the CoAl2(111) surface [Fm-3m] (nonmagnetic calculation) was studied in DFT (r2SCAN), where its work function φ equals 4.3 eV.
the Cr2Zn(21-30) surface [P-3m1] was studied in DFT (r2SCAN), where its work function φ equals 4.4 eV.